gas-phase reaction CuCp(C2Me2) → CuCp + butyne, C2Me2: 2-butyne, butyne: 2-butyne
functional: PBE0-D3(BJ)
remark: this method missed its lab check
DH_298 (bond dissociation enthalpy): 170.7 kJ/mol
reaction entropy at 298 K and 1 bar: 133 J/(mol K)

gas-phase reaction SiCl(OH)3 → SiCl(OH)2 + OH
functional: r²SCAN-D4//PBE0-D3(BJ)
remark: not checked against measurements
DH_298 (bond dissociation enthalpy): 537.0 kJ/mol

the gas-phase reaction WCl5(NMe2) → WCl5 + NMe2
functional: ωB97M-V//PBE0-D3(BJ)
remark: not checked against measurements; unsure, as CCSD(T) disagrees; spin-orbit coupling is treated only roughly
DH_298 (bond dissociation enthalpy): 180.9 kJ/mol
reaction free energy at 298 K and 1 bar: 126 kJ/mol
reaction free energy at 500 K and 1 bar: 89 kJ/mol
reaction free energy at 700 K and 1 bar: 53 kJ/mol

gas-phase reaction CoCl(CO)4 → Co(CO)4 + Cl
functional: ωB97M(2)//PBE0-D3(BJ)
remark: a ground state's spin is unsure
DH_298 (bond dissociation enthalpy): 251.8 kJ/mol

gas-phase reaction BiCl2(SMe) → BiCl2 + SMe
functional: CCSD(T)//PBE0-D3(BJ)
remark: not checked against measurements
DH_298 (bond dissociation enthalpy): 215.3 kJ/mol

gas-phase reaction Ag(hfac) → Ag + hfac, hfac: hexafluoroacetylacetonato
functional: ωB97M-V//PBE0-D3(BJ)
remark: not checked against measurements
DH_298 (bond dissociation enthalpy): 295.6 kJ/mol
reaction free energy at 298 K and 1 bar: 253 kJ/mol
reaction free energy at 500 K and 1 bar: 222 kJ/mol
reaction free energy at 700 K and 1 bar: 192 kJ/mol

the gas-phase reaction InMe2(acac) → InMe2 + acac, acac: acetylacetonato
functional: r²SCAN-D4//PBE0-D3(BJ)
remark: not checked against measurements
DH_298 (bond dissociation enthalpy): 388.8 kJ/mol

the gas-phase reaction Ni(CO)3(thf) → Ni(CO)3 + THF, thf: tetrahydrofuran
functional: ωB97M-V//PBE0-D3(BJ)
remark: this method missed its lab check
DH_298 (bond dissociation enthalpy): 33.9 kJ/mol
reaction free energy at 298 K and 1 bar: -11 kJ/mol
reaction free energy at 500 K and 1 bar: -44 kJ/mol
reaction free energy at 700 K and 1 bar: -77 kJ/mol

gas-phase reaction VCl3(OtBu) → VCl3 + OtBu
functional: r²SCAN-D4//PBE0-D3(BJ)
remark: not checked against measurements
DH_298 (bond dissociation enthalpy): 351.1 kJ/mol

gas-phase reaction Ti(C5Me5)(OMe)3 → Ti(OMe)3 + C5Me5
functional: ωB97M-V//PBE0-D3(BJ)
remark: not checked against measurements; unsure, as CCSD(T) disagrees
DH_298 (bond dissociation enthalpy): 279.2 kJ/mol
reaction free energy at 298 K and 1 bar: 199 kJ/mol
reaction free energy at 500 K and 1 bar: 145 kJ/mol
reaction free energy at 700 K and 1 bar: 93 kJ/mol

the gas-phase reaction SeMe(OEt) → SeMe + OEt
functional: ωB97M(2)//PBE0-D3(BJ)
remark: not checked against measurements
DH_298 (bond dissociation enthalpy): 229.0 kJ/mol

the gas-phase reaction Ca(OtBu)2 → Ca(OtBu) + OtBu
functional: ωB97M-V//PBE0-D3(BJ)
remark: not checked against measurements
DH_298 (bond dissociation enthalpy): 410.0 kJ/mol
reaction free energy at 298 K and 1 bar: 364 kJ/mol
reaction free energy at 500 K and 1 bar: 330 kJ/mol
reaction free energy at 700 K and 1 bar: 295 kJ/mol